Simulation summary

Calculations on BaCeN2 [R-3m, rhombohedral] with HSE yield a calculated VBM–CBM gap of 1.23 eV.
Calculations on Sn2TeI2 [R-3m, rhombohedral] with DD-RSH-CAM with spin-orbit coupling yield a calculated VBM–CBM gap of 1.08 eV.